Within PBEsol, Bi3Ca5 (No. 193) is found to have a density of states within about 0.4 eV of the Fermi level of 0.321 states/eV per atom.
MnCoSn4 (I422) (+2.25% biaxial strain in the (110) plane, other dimensions held) was studied in PBE (remark: doubtful), where its density of states within about 0.4 eV of the Fermi level equals 0.591 states/eV per atom, its largest spin moment on one atom equals 2.828 μB, its energy relative to the unstrained cell equals 11.01 meV/atom and its mean in-plane stress, positive in tension equals 3.859 GPa.
CSi2 (No. 8) was studied in PBEsol, where its density of states within about 0.4 eV of the Fermi level equals 0.094 states/eV per atom, its shear modulus (Hill average) equals 88.43 GPa and its Young's modulus (Hill average) equals 219.6 GPa.
Within PBEsol, V3MoNi8 (C2/m) (+1.2% shear strain between [001] and [010]) is found to have a density of states within about 0.4 eV of the Fermi level of 0.805 states/eV per atom, an energy relative to the unstrained cell of 0.733 meV/atom and a shear stress of 1.762 GPa.